Computed values

[Boltzmann equation in r2SCAN] calcite-type AlBO3 [#167], temperature: 300: lattice thermal conductivity (κ_xx + κ_yy + κ_zz)/3 at 300 K (r2SCAN, BTE) = 44.32 W m⁻¹ K⁻¹, κ_lat along the lowest-conductivity axis (T = 300 K, BTE, r²SCAN) = 42.53 W m⁻¹ K⁻¹, max-to-min anisotropy ratio of the phonon thermal conductivity at 300 K from r²SCAN BTE calculations = 1.06, mean fractional phonon linewidth at T = 300 K from r²SCAN Boltzmann transport calculations = 0.55 %, off-diagonal fraction κ_OD/κ_L at 300 K (BTE, r2SCAN) = 1.03 %